At the HSE06 + Boltzmann transport with a constant mean free path level, As3 La4 [I-43d, no. 220] (r²SCAN geometry) (remark: the same calculation in r2SCAN missed its lab check; without dispersion, so weakly bound layers or chains may lie too far apart; the mean Hall coefficient's sign depends on the scattering that is assumed) shows an ordinary weak-field Hall coefficient at 295 K (negative if electron-like) of -1.64 ×10⁻¹⁰ m³/C.
According to r²SCAN with spin–orbit coupling + Boltzmann transport with a constant mean free path, thiospinel CuRh2S4 (r²SCAN geometry) (remark: the same calculation in r2SCAN missed its lab check; the mean Hall coefficient's sign depends on the scattering that is assumed) has an ordinary weak-field Hall coefficient at 295 K (negative if electron-like) of -0.172 ×10⁻¹⁰ m³/C.
According to PBEsol + Boltzmann transport with a constant mean free path, B33 TiNi [Cmcm, no. 63] (r2SCAN-optimized geometry with lattice parameters a < c < b) (remark: the same calculation in r2SCAN missed its lab check) has an ordinary weak-field Hall coefficient at 295 K (negative if electron-like) (field along a) of -4.31 ×10⁻¹⁰ m³/C, an ordinary weak-field Hall coefficient at 295 K (negative if electron-like) (field along b) of 4.88 ×10⁻¹⁰ m³/C, an ordinary weak-field Hall coefficient at 295 K (negative if electron-like) (field along c) of -3.71 ×10⁻¹⁰ m³/C and an ordinary weak-field Hall coefficient at 295 K (negative if electron-like) (averaged over directions) of -1.05 ×10⁻¹⁰ m³/C.
At the PBEsol + Boltzmann transport with a constant mean free path level, Cu1 Y1 [Pm-3m, no. 221] (r²SCAN geometry) (remark: the same calculation in r2SCAN missed its lab check) shows an ordinary weak-field Hall coefficient at 295 K (negative if electron-like) of 1.38 ×10⁻¹⁰ m³/C.
At the PBEsol + Boltzmann transport with a constant relaxation time level, Sn3 Zn1 Zr5 [P63/mcm, no. 193] (r²SCAN geometry) (remark: the same calculation in r2SCAN missed its lab check on Hall coefficients for a constant mean free path; so anisotropic that a polycrystal's value can lie far from the mean) shows an ordinary weak-field Hall coefficient at 295 K (negative if electron-like) (field along a) of -2.71 ×10⁻¹⁰ m³/C, an ordinary weak-field Hall coefficient at 295 K (negative if electron-like) (field along c) of 13.5 ×10⁻¹⁰ m³/C and an ordinary weak-field Hall coefficient at 295 K (negative if electron-like) (averaged over directions) of 2.69 ×10⁻¹⁰ m³/C.
At the r²SCAN with spin–orbit coupling + Boltzmann transport with a constant mean free path level, Al1 La1 Si2 [P-3m1, no. 164] (r²SCAN geometry) (remark: the same calculation in r2SCAN missed its lab check; so anisotropic that a polycrystal's value can lie far from the mean) shows an ordinary weak-field Hall coefficient at 295 K (negative if electron-like) (field along a) of -11.0 ×10⁻¹⁰ m³/C, an ordinary weak-field Hall coefficient at 295 K (negative if electron-like) (field along c) of -11.7 ×10⁻¹⁰ m³/C and an ordinary weak-field Hall coefficient at 295 K (negative if electron-like) (averaged over directions) of -11.2 ×10⁻¹⁰ m³/C.
At the r²SCAN with spin–orbit coupling + Boltzmann transport with a constant mean free path level, La1 Ni1 Sb1 [P63/mmc, no. 194] (r²SCAN geometry) (remark: the same calculation in r2SCAN missed its lab check; the mean Hall coefficient's sign depends on the scattering that is assumed; so anisotropic that a polycrystal's value can lie far from the mean) shows an ordinary weak-field Hall coefficient at 295 K (negative if electron-like) (field along a) of -8.15 ×10⁻¹⁰ m³/C, an ordinary weak-field Hall coefficient at 295 K (negative if electron-like) (field along c) of -0.092 ×10⁻¹⁰ m³/C and an ordinary weak-field Hall coefficient at 295 K (negative if electron-like) (averaged over directions) of -5.46 ×10⁻¹⁰ m³/C.
At the HSE06 + Boltzmann transport with a constant relaxation time level, HfI3 [P63/mcm] (r2SCAN structure) (remark: the same calculation in r2SCAN missed its lab check on Hall coefficients for a constant mean free path; without dispersion, so weakly bound layers or chains may lie too far apart; this method found a gap on its coarse mesh, which may be false; so anisotropic that a polycrystal's value can lie far from the mean; numerically unsure, as it hardly conducts in one direction) shows an ordinary weak-field Hall coefficient at 295 K (negative if electron-like) (field along a) of 9.34 ×10⁻¹⁰ m³/C, an ordinary weak-field Hall coefficient at 295 K (negative if electron-like) (field along c) of -597 ×10⁻¹⁰ m³/C and an ordinary weak-field Hall coefficient at 295 K (negative if electron-like) (averaged over directions) of -193 ×10⁻¹⁰ m³/C.